Computed values

crystal  case  theory  remark  onset energy of the oxygen K-edge NEXAFS spectrum at the 0.25 Mb level [eV]  center of gravity of the O K-edge absorption from 528 to 548 eV [eV]  O K-edge XANES peak energy (peak 1 of 5) [eV]  hν at the 2nd of 5 O K-edge absorption maxima [eV]  photon energy at the 3rd of 5 O K-edge absorption maxima [eV]  4th peak energy in O K-XANES (of 5 peaks) [eV]
amorphous InGaZnO4  O atom (neighbours Zn at 1.98 Å (which has 4 O), In at 2.09 Å (5 O), In at 2.16 Å (5 O), In at 2.16 Å (5 O)), defect-free, quenched sample 1, 1 eV broadening, energy scale calibrated to ZnO's measured peak  LAK with a full core hole on r²SCAN geometries  such values missed their lab check; a learned potential made the glass  531.88  538.61  533.2  536.1  539.4  542.0